Calculated properties

At the HSE06 level, beta-zirconium monosilicide (No. 63) (uniaxial strain ε = -1.2% along [010]) (remark: without LO-TO splitting) shows a highest-frequency Γ mode without LO–TO splitting of 406 cm^-1.